Calculated properties

Calculations on CO-precovered Mo(110) (12.5 CO per nm²) with adsorbed H₂O₂ (1.12 nm² surface supercell) with rev-vdW-DF2 (remark: this method missed its lab check on clean surfaces) yield a chemisorption or physisorption energy (negative if bound) of -0.58 eV.
Calculations on Ti(CH₃)Cl₃ on N(CH₃)₂-covered C54 TiSi₂(111) (Si-terminated, initially 3.7 N(CH₃)₂/nm²) (1.36 nm² surface supercell) with r²SCAN+rVV10//rev-vdW-DF2 (remark: the same calculation in rev-vdW-DF2 missed its lab check on clean surfaces) yield a chemisorption or physisorption energy (negative if bound) of -0.59 eV.
With optB88-vdW//rev-vdW-DF2, we obtain for chd adsorbed on Ir(111) precovered with 6.8 Cl per nm² (1.03 nm² cell, chd: 1,3-cyclohexadiene) (remark: the same calculation in rev-vdW-DF2 missed its lab check on clean surfaces) a chemisorption or physisorption energy (negative if bound) of -1.27 eV and a shift in adsorption energy vs. the clean surface (positive if weaker) of 1.11 eV.
Calculations on Ti(NMe2)4 adsorbed on fluorinated bixbyite In2O3(111), with 3.4 bridging F per nm² (coverage 0.56 per nm², intact) with HSE06-D3//r²SCAN+rVV10 (remark: not checked against measurements; a bond of the surface opens) yield an E_slab+ads − E_slab − E_ads,free of -2.64 eV.
Calculations on MoCl₅ adsorbed on the clean Cu(100) surface (molecularly adsorbed at 0.99 per nm²) with vdW-DF2 (remark: the same calculation in r2SCAN+rVV10 missed its lab check) yield an E_slab+ads − E_slab − E_ads,free of -2.35 eV.
With r²SCAN+rVV10//rev-vdW-DF2, we obtain for SiH₂I₂(ads) on Mo₃Si(110) (Si-term., 3.7 N(CH₃)₂/nm² preadsorbed) (1.35 nm² surface supercell) (remark: the same calculation in rev-vdW-DF2 missed its lab check on clean surfaces; the layer rearranges into a higher form than its reference, and a lower one may exist; the search may have missed a lower arrangement of the layer) a chemisorption or physisorption energy (negative if bound) of -1.53 eV.
Calculations on EtSH adsorbed on zinc-blende ZnS(110), with one H2S for each top Zn, a third of them split into SH and H (molecularly adsorbed at 0.82 per nm²) with HSE06-D3//r²SCAN+rVV10 (remark: not checked against measurements; at best metastable, as a reacted form is lower in r2SCAN+rVV10) yield an E_slab+ads − E_slab − E_ads,free of -0.46 eV.
Calculations on Ti(NMe2)4 adsorbed on bare GaN(10-10) (molecularly adsorbed at 1.01 per nm²) with RPBE-D3//r²SCAN+rVV10 (remark: not checked against measurements; partly dissociated, with a bond stretched by over 18%) yield an E_slab+ads − E_slab − E_ads,free of -3.64 eV.
With rev-vdW-DF2, we obtain for H2O adsorbed on Rh(111) precovered with 2.5 Me-amd per nm² (1.57 nm² cell, Me-amd: N,N'-dimethylacetamidinate) (remark: this method missed its lab check on clean surfaces) a chemisorption or physisorption energy (negative if bound) of -0.57 eV.
With HSE06-D3//r²SCAN+rVV10, we obtain for SiH₂Cl₂/m-WO₃(001) (clean surface) (molecularly adsorbed at 0.92 per nm²) (remark: not checked against measurements; at best metastable, as a reacted form is lower in r2SCAN+rVV10) an E_slab+ads − E_slab − E_ads,free of -0.69 eV.
Calculations on F atom on the mixed Al/Rh-terminated RhAl(110) surface bearing 6.9 Al(CH₃)/nm² (1.01 nm² surface supercell) with RPBE//rev-vdW-DF2 (remark: the same calculation in rev-vdW-DF2 missed its lab check on clean surfaces; the surface itself rearranges; the layer rearranges into a higher form than its reference, and a lower one may exist) yield a chemisorption or physisorption energy (negative if bound) of -4.05 eV and a shift in adsorption energy vs. the clean surface (positive if weaker) of 0.25 eV.
With rev-vdW-DF2, we obtain for the cyclic fragment cyclo[CH(SiH₃)CHCHCHCH] adsorbed at the Mo/Si-terminated (110) facet of tetragonal MoSi₂ (remark: this method missed its lab check; some starts fell apart, so it may be short-lived) a chemisorption or physisorption energy (negative if bound) of -2.46 eV and a formation energy relative to SiH₄(g), CH₄(g) and H₂(g) of 3.53 eV.
Calculations on SiH₃N(CH₃)₂ adsorbed on silicon-terminated PtSi(011) (lattice axes b < a < c) with a precoverage of 15.8 Si per nm² (1.58 nm² surface supercell) with RPBE//rev-vdW-DF2 (remark: the same calculation in rev-vdW-DF2 missed its lab check on clean surfaces; the surface itself rearranges; the search may have missed a lower arrangement of the layer) yield a chemisorption or physisorption energy (negative if bound) of 0.09 eV and a shift in adsorption energy vs. the clean surface (positive if weaker) of 0.40 eV.
Calculations on Ru(dmbd)(CO)3 adsorbed on Al-terminated RuAl(100) precovered with 6.2 CH3 per nm² (1.61 nm² cell, dmbd: 2,3-dimethylbutadiene) with r²SCAN+rVV10//rev-vdW-DF2 (remark: the same calculation in rev-vdW-DF2 missed its lab check on clean surfaces) yield a chemisorption or physisorption energy (negative if bound) of -0.84 eV.
Calculations on adsorbed Al(C₂H₅)₃ on Al₃Sc(111) (mixed Al/Sc termination, Br precoverage 6.9 nm⁻²) (1.16 nm² surface supercell) with r²SCAN+rVV10//rev-vdW-DF2 (remark: the same calculation in rev-vdW-DF2 missed its lab check on clean surfaces) yield a chemisorption or physisorption energy (negative if bound) of -0.64 eV.
With r²SCAN+rVV10//rev-vdW-DF2, we obtain for CH₃OH adsorbed on the (10-15) surface of Ru precovered with 1.2 chd per nm² (1.69 nm² cell, chd: 1,3-cyclohexadiene) (remark: the same calculation in rev-vdW-DF2 missed its lab check on clean surfaces) a chemisorption or physisorption energy (negative if bound) of -0.95 eV.